{"formula": "the reaction CH3C(O)CH2O* → CH3C(CH2)O* + O* on Cu(111)", "xc": "harmonic transition-state theory on optB88-vdW//rev-vdW-DF2", "remark": "the same calculation in rev-vdW-DF2 missed its lab check on barriers", "log10(kf/s⁻¹) at 200 °C": 2.8, "log10(kf/s⁻¹) at 300 °C": 4.5, "log10(kf/s⁻¹) at 400 °C": 5.7, "log10(k_rev/s⁻¹) at 300 °C, per site at unit coverages": 6.8}
{"formula": "surface reaction between Al(CH3)3* and RhF6* giving Al(CH3)3F* and RhF5* on rhodium (111)", "xc": "harmonic transition-state theory on optB88-vdW//rev-vdW-DF2", "remark": "the same calculation in rev-vdW-DF2 missed its lab check on barriers; a lower minimum lies just before the saddle; only an estimate, as no saddle converged; further bonds break past the saddle", "log10(kf/s⁻¹) at 200 °C, per site at unit coverages": 13.0, "log10(kf/s⁻¹) at 300 °C, per site at unit coverages": 13.1, "log10(kf/s⁻¹) at 400 °C, per site at unit coverages": 13.1}
{"formula": "dissociation of Mo(NH3)(CO)* into Mo(CO)* and NH3* on Mo/N-terminated β-Mo2N(001)", "xc": "harmonic transition-state theory on optB88-vdW//rev-vdW-DF2", "remark": "the same calculation in rev-vdW-DF2 missed its lab check on barriers", "log10(kf/s⁻¹) at 200 °C": 1.4, "log10(kf/s⁻¹) at 300 °C": 3.3, "log10(kf/s⁻¹) at 400 °C": 4.7}
{"formula": "reaction Ru(C6H6)(chd)* + O* → Ru(cyclo[CCHCHCHCHCH])(chd)* + OH* on Ru(10-15)", "case": "chd: 1,3-cyclohexadiene", "xc": "harmonic transition-state theory on optB88-vdW//rev-vdW-DF2", "remark": "the same calculation in rev-vdW-DF2 missed its lab check on barriers", "log10(kf/s⁻¹) at 200 °C, per site at unit coverages": 1.8, "log10(kf/s⁻¹) at 300 °C, per site at unit coverages": 3.9, "log10(kf/s⁻¹) at 400 °C, per site at unit coverages": 5.4, "log10(k_rev/s⁻¹) at 300 °C, per site at unit coverages": -10.2}
{"formula": "*CH3F → *CH3 + *F over Mo(110)", "xc": "harmonic transition-state theory on RPBE//rev-vdW-DF2", "log10(kf/s⁻¹) at 200 °C": 5.5, "log10(kf/s⁻¹) at 300 °C": 6.9, "log10(kf/s⁻¹) at 400 °C": 7.8, "log10(k_rev/s⁻¹) at 300 °C, per site at unit coverages": -9.0, "log10 of the fraction of gas-phase collisions with the surface that lead to reaction at 300 °C": -8.8}
{"formula": "reaction Mo((CH3)3CN)* → Mo* + (CH3)3CN* on Si-terminated tetragonal MoSi2(112)", "xc": "harmonic transition-state theory on optB88-vdW//rev-vdW-DF2", "remark": "the same calculation in rev-vdW-DF2 missed its lab check on barriers; a much lower path may exist", "log10(kf/s⁻¹) at 200 °C": -4.4, "log10(kf/s⁻¹) at 300 °C": -1.4, "log10(kf/s⁻¹) at 400 °C": 0.7, "log10(k_rev/s⁻¹) at 300 °C, per site at unit coverages": 1.6}
{"formula": "CHCCHCHCHC* dissociation to CCHCHCHC* + CH* over the Ru/Si-terminated CsCl-type RuSi(110) slab", "xc": "harmonic transition-state theory on rev-vdW-DF2", "remark": "this method missed its lab check on barriers; the barrier may be too low, as DFT didn't follow the whole path", "log10(kf/s⁻¹) at 200 °C": -2.4, "log10(kf/s⁻¹) at 300 °C": 0.3, "log10(kf/s⁻¹) at 400 °C": 2.2, "log10(k_rev/s⁻¹) at 300 °C, per site at unit coverages": 4.6}
{"formula": "the reaction SiI2OCH(CH3)2* → CH3CH(CH3)O* + SiI2* on Si-terminated C49-TiSi2(021) (axes a < c < b)", "xc": "harmonic transition-state theory on optB88-vdW//rev-vdW-DF2", "remark": "the same calculation in rev-vdW-DF2 missed its lab check on barriers", "log10(kf/s⁻¹) at 200 °C": 8.5, "log10(kf/s⁻¹) at 300 °C": 9.2, "log10(kf/s⁻¹) at 400 °C": 9.7}
{"formula": "the reaction CHCHCHCHC* → CCHCHCHC* + H* on Al-terminated θ-CuAl2(001)", "xc": "harmonic transition-state theory on RPBE//rev-vdW-DF2", "log10(kf/s⁻¹) at 200 °C": 5.5, "log10(kf/s⁻¹) at 300 °C": 6.9, "log10(kf/s⁻¹) at 400 °C": 7.9, "log10(k_rev/s⁻¹) at 300 °C, per site at unit coverages": 5.5}
{"formula": "elementary step Co(CH2CHCH2)* + * → Co(CH2CHCH)* + H* on CoSi2(111) with Si termination", "xc": "harmonic transition-state theory on rev-vdW-DF2", "remark": "this method missed its lab check on barriers", "log10(kf/s⁻¹) at 200 °C": 0.3, "log10(kf/s⁻¹) at 300 °C": 2.3, "log10(kf/s⁻¹) at 400 °C": 3.8, "log10(k_rev/s⁻¹) at 300 °C, per site at unit coverages": 6.0}
{"formula": "decomposition of adsorbed CNH2 to adsorbed NH2 and adsorbed atomic carbon on Al-terminated Al3Ti(110)", "xc": "harmonic transition-state theory on RPBE//rev-vdW-DF2", "log10(kf/s⁻¹) at 200 °C": 4.6, "log10(kf/s⁻¹) at 300 °C": 6.2, "log10(kf/s⁻¹) at 400 °C": 7.3}
{"formula": "reaction Ni(tmeda)* → Ni(CH3N(CH3)CH2CHN(CH3)CH3)* + H* on Si-terminated NiSi2(111)", "case": "tmeda: tetramethylethylenediamine", "xc": "harmonic transition-state theory on rev-vdW-DF2", "remark": "this method missed its lab check on barriers", "log10(kf/s⁻¹) at 200 °C": 1.4, "log10(kf/s⁻¹) at 300 °C": 3.7, "log10(kf/s⁻¹) at 400 °C": 5.3, "log10(k_rev/s⁻¹) at 300 °C, per site at unit coverages": 4.1}
{"formula": "decomposition of adsorbed Ta(NH2)Cl4 to adsorbed Ta(NH2)Cl3 and adsorbed Cl on the nitrogen-terminated (10-11) face of ε-TaN", "xc": "harmonic transition-state theory on RPBE//rev-vdW-DF2", "remark": "a bond is so stretched that an adsorbate may be little more than its pieces", "log10(kf/s⁻¹) at 200 °C": 11.8, "log10(kf/s⁻¹) at 300 °C": 12.0, "log10(kf/s⁻¹) at 400 °C": 12.1}
{"formula": "the reaction SiH2Cl* → SiHCl* + H* on Ni/Si-terminated NiSi(111)", "xc": "harmonic transition-state theory on RPBE//rev-vdW-DF2", "log10(kf/s⁻¹) at 200 °C": 7.7, "log10(kf/s⁻¹) at 300 °C": 8.6, "log10(kf/s⁻¹) at 400 °C": 9.2, "log10(k_rev/s⁻¹) at 300 °C, per site at unit coverages": 4.3}
{"formula": "elementary step Hf(NH)Cl3* → HfCl3* + NH* on HfN(100) with mixed Hf/N termination", "xc": "harmonic transition-state theory on rev-vdW-DF2", "remark": "this method missed its lab check on barriers; only an estimate, as no saddle converged", "log10(kf/s⁻¹) at 200 °C": -13.6, "log10(kf/s⁻¹) at 300 °C": -9.0, "log10(kf/s⁻¹) at 400 °C": -5.8}
{"formula": "the reaction CCHCHCHC* + O* → CCHCHCC* + OH* on Ir(211)", "xc": "harmonic transition-state theory on rev-vdW-DF2", "remark": "this method missed its lab check on barriers", "log10(kf/s⁻¹) at 200 °C, per site at unit coverages": -6.0, "log10(kf/s⁻¹) at 300 °C, per site at unit coverages": -2.4, "log10(kf/s⁻¹) at 400 °C, per site at unit coverages": 0.1, "log10(k_rev/s⁻¹) at 300 °C, per site at unit coverages": -0.2}